Calculated properties

## Sc3Y2N5 (C2/m)
WC results
remark: doubtful: it includes the strain energy of another functional's geometry
E_f: -1.95 eV atom⁻¹

## GaAl3In4Se12 (R3)
DFT (PBEsol) results
remark: doubtful: it includes the strain energy of another functional's geometry
E_f: -0.56 eV atom⁻¹

## RuCo (P3m1)
r2SCAN+rVV10 results
remark: doubtful: it includes the strain energy of another functional's geometry
E_f: 0.22 eV atom⁻¹

## Co4WNb (F-43m)
MACE-MPA-0 (machine-learned potential) results
E_f: -0.06 eV atom⁻¹

## WZrHfN3 (P3m1)
r2SCAN+rVV10 results
remark: doubtful: it includes the strain energy of another functional's geometry
E_f: -1.35 eV atom⁻¹

## Mg6SnSb (Amm2)
DFT (PBEsol) results
E_f: -0.11 eV atom⁻¹

## Ta2Br (C2/m)
LAK results
remark: doubtful: it includes the strain energy of another functional's geometry
E_f: 0.16 eV atom⁻¹

## CoNi2Mn (P3m1)
DFT (PBEsol) results
E_f: 0.01 eV atom⁻¹

## CoSr2Si2O7 (P-421m)
PBE+U results
E_f: -3.10 eV atom⁻¹

## NiCoGeSi (Pm)
DFT (PBE) results
remark: doubtful: it includes the strain energy of another functional's geometry
E_f: -0.36 eV atom⁻¹

## AlGaIn2O6 (Cm)
PBE+D3(BJ) results
remark: doubtful: it includes the strain energy of another functional's geometry
E_f: -1.92 eV atom⁻¹

## ReMoTe4, 2D sheet
DFT (PBE) results
remark: doubtful: it includes the strain energy of another functional's geometry
E_f: -0.07 eV atom⁻¹

## NiPdCo5 (Cm)
BLYP results
remark: doubtful: it includes the strain energy of another functional's geometry
E_f: 0.07 eV atom⁻¹

## NiIrSi2 (Pmn21)
DFT (PBE) results
E_f: -0.62 eV atom⁻¹

## InGaAlSb3 (Imm2)
PET-OMat-S (machine-learned potential) results
E_f: -0.12 eV atom⁻¹

## VBiCd2O6 (Cmc21)
PBE+U results
E_f: -1.86 eV atom⁻¹

## InAgCl2 (R-3m)
DFT (PBEsol) results
E_f: -0.58 eV atom⁻¹

## AlLaSi (I41md)
DFT (PBE) results
E_f: -0.69 eV atom⁻¹

## NaKGeF6 (F-43m)
DFT (PBE) results
E_f: -2.70 eV atom⁻¹

## TiPd (R-3m)
DFT (PBE) results
E_f: -0.36 eV atom⁻¹

## SbNbCl8 (C2/m)
PBE+D3(BJ) results
E_f: -1.02 eV atom⁻¹

## half-Heusler BiNiMg
DFT (PBEsol) results
E_f: -0.24 eV atom⁻¹

## TiZrHfN3 (C2/c)
MACE-MPA-0 (machine-learned potential) results
E_f: -1.75 eV atom⁻¹

## HfSi2C3 (P3m1)
rVV10 results
remark: doubtful: it includes the strain energy of another functional's geometry
E_f: -0.07 eV atom⁻¹

## Al2Co3Ni3 (P-6m2)
vdW-DF2 results
E_f: -0.29 eV atom⁻¹

## CSiO4 (F222)
WC results
remark: doubtful: it includes the strain energy of another functional's geometry
E_f: -1.74 eV atom⁻¹

## SnSc3N (Pm-3m)
DFT (PBEsol) results
E_f: -1.31 eV atom⁻¹

## Ge4SSe7 (C2)
DFT (r2SCAN) results
E_f: -0.32 eV atom⁻¹

## SnLu2SrO6 (R32)
PW91 results
remark: doubtful: it includes the strain energy of another functional's geometry
E_f: -2.73 eV atom⁻¹

## Nb3TaP4 (Cc), ordered Cc structure with 38% unlike-atom pairs
DFT (PBEsol) results
E_f: -1.08 eV atom⁻¹

## TiHfSr2O6 (P4/mmm)
DFT (PBEsol) results
E_f: -3.36 eV atom⁻¹

## TiZrSr2O6 (P4/mmm)
DFT (PBEsol) results
E_f: -3.30 eV atom⁻¹